Computed values

1. gas-phase ion-pair dissociation e⁻ + FeI(CO)2 → Fe(CO)2⁺ + I⁻ + e⁻: ωB97M-V//ωB97X-D3(BJ) (remark: not checked against measurements) thermochemical onset at 0 K 6.39 eV
2. amorphous In-Zn-O with In:Zn = 1:2, O atom (bonded to 2 In and 2 Zn; 3.98 Å from the defect) at interstitial H (charge -1; as H on metal; nearest metals In at 1.9 Å, In at 1.9 Å, In at 3.1 Å, Zn at 3.1 Å and Zn at 3.2 Å): DFT-r2SCAN (remark: not checked against measurements; a learned potential made the glass; usually not the lowest form at this charge; without the cell's charged background, about 0.2 eV higher per unit of positive charge; with the core hole its sign may differ) initial-state oxygen 1s core-electron binding energy minus its mean value in the film without defects 0.34 eV, initial-state oxygen 1s core-electron binding energy minus that of the same atom without the defect -0.01 eV
3. gaseous Ti(NMe2)3(StBu): PBE0-D3(BJ) shortest center-to-ligand Ti-N distance 1.872 Å, longest Ti–N coordination distance at the Ti center 1.892 Å, d_Ti-S (central atom-ligand bond) 2.345 Å, intrinsic atomic orbital partial charge on the central titanium 1.23 e, Bader partial charge on the Ti centre 2.04 e
4. Cu2O(100) with 5.6 bridging OH/nm² (model of native copper oxide), reaction O-H* + Ru(cymene)(chd) → O-Ru(cymene)(chd·H)* (Ru(cymene)(chd) = (1,3-cyclohexadiene)(p-cymene)ruthenium), 1.43 nm² periodic slab, gas held at 10 Pa: transition-state theory on r2SCAN+rVV10 (remark: this method missed its lab check on sticking probabilities; a lower path may exist) log10 of the reverse rate constant in s⁻¹ at 250 °C 7.4